Calculated properties

Within r²SCAN, a neutral vacant rhodium site (site 1 of 2) in hexagonal VWRh₆ (P-6m2) (24 atoms per supercell) is found to have a N(E) within ~0.4 eV of EF of 0.725 states/eV per atom.
Within r²SCAN+D3(BJ)-ATM, a neutral vacant sulfur site (site 4 of 4) in a sheet of ScPS₄ (36 atoms per supercell) (remark: doubtful) is found to have an ionisation energy of 6.39 eV.
Chromium-site niobium in cubic CrIr₃ (Pm-3m) (substituted fraction x = 1/8) was studied in HSE06 (remark: doubtful), where its total spin moment ms of the cell equals 11.13 Bohr magnetons.
A (10-11) slab of rhombohedral Y₂N (R-3m) (8.9-Å-thick slab) was studied in PBEsol, where its workfunction equals 3.15 eV.
Within HSE06, a (100) slab of monoclinic Y₈IrZn₂ (C2/m) (8.4-Å-thick slab) is found to have a workfunction of 3.18 eV.
A neutral Se interstitial in K2SnSe3 (P-1) (36-atom cell, from the pure elements) was studied in r²SCAN+rVV10 (remark: doubtful: it includes the strain energy of another functional's geometry), where its defect formation energy equals 0.50 eV.
Within r²SCAN, selenium-site tellurium in tetragonal Cu₃AsSe₄ (I-42m) (substituted fraction x = 1/16) is found to have a lattice parameter a of 5.592 Å, a lattice parameter c of 11.11 Å, an average distance from the dopant site to its 4 nearest neighbors of 2.553 Å and a relative change in mean atomic volume of 1.469 %.
Within PET-OMat-S (machine-learned potential), orthorhombic AgAlSTe (I2₁2₁2₁) is found to have a B0 of 44 GPa.
orthorhombic Pd₂Ni₃PtSi₄ (Amm2) was studied in r²SCAN, where its density equals 9.201 g cm⁻³, its mean nearest-neighbour (NN) spacing equals 2.390 Å, its lattice parameter a equals 2.840 Å, its unit-cell edge length b equals 9.356 Å, its lattice parameter c equals 9.458 Å and its mean separation ⟨d⟩ between nickel and its 13 closest neighbors equals 2.637 Å.
PbSnSeTe (R-3m) was studied in HSE06, where its theoretical widest band gap in the vicinity of the Fermi level equals 0.446 eV and its theoretical energy gap between occupied and unoccupied states equals 0.446 eV.
Within LDA, oxygen-site phosphorus (6-fold site) in orthorhombic CsNaTiO₃ (Cmcm) (substituted fraction x = 1/18) is found to have a theoretical energy gap between occupied and unoccupied states of 0.200 eV.
Within r²SCAN+rVV10, tungsten-site cobalt in monoclinic SrWO₄ (C2/c) (substituted fraction x = 1/4) is found to have a theoretical energy gap between occupied and unoccupied states of 0.618 eV.